First-principles data

## a-SiCaOxNy (Si:Ca = 57:43, O:N = 72:28)
r2SCAN results
remark: a learned potential made the glass
low-frequency dielectric constant: 10.623

## a-Zn0.66Si0.25W0.09O1.43
r2SCAN results
remark: a learned potential made the glass
low-frequency dielectric constant: 9.560

## a-Si0.45Zn0.29Ti0.16Al0.1O1.66
r2SCAN results
remark: a learned potential made the glass
low-frequency dielectric constant: 8.343

## a-Sn–O (33.3 at.% Sn and 66.7 at.% O)
r2SCAN results
remark: a learned potential made the glass
static relative permittivity: 14.85
optical dielectric constant: 4.44

## a-As0.07Se0.73S0.2
r2SCAN results
remark: a learned potential made the glass
low-frequency dielectric constant: 7.452

## amorphous Ti72Ta14Te14 oxide
r2SCAN results
remark: a learned potential made the glass
low-frequency dielectric constant: 28.256

## a-SiMgBAlOxNy (Si:Mg:B:Al = 51:20:19:10, O:N = 52:48)
r2SCAN results
remark: a learned potential made the glass
low-frequency dielectric constant: 8.640

## a-Si0.89Ge0.11O2
r2SCAN results
remark: a learned potential made the glass
low-frequency dielectric constant: 4.030

## a-SiLaAlBOxNy (Si:La:Al:B = 60:19:11:10, O:N = 47:53)
r2SCAN results
remark: a learned potential made the glass
low-frequency dielectric constant: 11.165

## a-In0.14Ge0.25As0.2Se0.41
r2SCAN results
remark: a learned potential made the glass
low-frequency dielectric constant: 20.472

## a-Ge0.39Se0.53S0.08
r2SCAN results
remark: a learned potential made the glass
low-frequency dielectric constant: 12.472

## a-In0.55Zn0.45O1.28
r2SCAN results
remark: a learned potential made the glass
low-frequency dielectric constant: 14.875

## a-Hf0.55Y0.33Mg0.12O1.715
r2SCAN results
remark: a learned potential made the glass
low-frequency dielectric constant: 19.204

## a-Si0.5Ge0.33Mg0.17O1.83
r2SCAN results
remark: a learned potential made the glass
low-frequency dielectric constant: 5.781

## a-Si0.95Al0.05O1.975
r2SCAN results
remark: a learned potential made the glass
low-frequency dielectric constant: 3.977

## a-Si0.87Y0.13O1.935
r2SCAN results
remark: a learned potential made the glass
low-frequency dielectric constant: 5.421

## a-Si0.62B0.31Al0.07O1.81
r2SCAN results
remark: a learned potential made the glass
low-frequency dielectric constant: 3.806

## a-Al0.39Sn0.39Zn0.22O1.585
r2SCAN results
remark: a learned potential made the glass
low-frequency dielectric constant: 11.992

## a-SiAlOxNy (Si:Al = 54:46, O:N = 55:45)
r2SCAN results
remark: a learned potential made the glass
low-frequency dielectric constant: 8.723

## a-Sn0.56Zn0.23Si0.21O1.77
r2SCAN results
remark: a learned potential made the glass
low-frequency dielectric constant: 12.431

## a-Ta0.56Ti0.29Ba0.15O2.13
r2SCAN results
remark: a learned potential made the glass
low-frequency dielectric constant: 19.320

## a-Al0.39B0.22Ca0.2Si0.19O1.495
r2SCAN results
remark: a learned potential made the glass
low-frequency dielectric constant: 7.327

## a-Si0.68P0.2K0.12O1.92
r2SCAN results
remark: a learned potential made the glass
low-frequency dielectric constant: 4.558

## a-Al0.63Ta0.37O1.87
r2SCAN results
remark: a learned potential made the glass
low-frequency dielectric constant: 10.361

## a-Al0.42Si0.4Hf0.18O1.79
r2SCAN results
remark: a learned potential made the glass
low-frequency dielectric constant: 7.459

## a-AlBaSrCaOxNy (Al:Ba:Sr:Ca = 59:19:15:7, O:N = 71:29)
r2SCAN results
remark: a learned potential made the glass
low-frequency dielectric constant: 12.320

## amorphous In93Zn7 oxide
r2SCAN results
remark: a learned potential made the glass
low-frequency dielectric constant: 15.518

## a-Al0.49Hf0.38Zr0.13O1.755
r2SCAN results
remark: a learned potential made the glass
low-frequency dielectric constant: 14.800

## a-Ge0.17Te0.28Se0.55
r2SCAN+rVV10 results
remark: a learned potential made the glass
εs: 15.2

## a-In0.81Zn0.19O1.41
r2SCAN results
remark: a learned potential made the glass
low-frequency dielectric constant: 15.821

## amorphous Si69Zr15Y9B7 oxide
r2SCAN results
remark: a learned potential made the glass
low-frequency dielectric constant: 6.428

## amorphous In67Zn18Sn15 oxide
r2SCAN results
remark: a learned potential made the glass
low-frequency dielectric constant: 15.742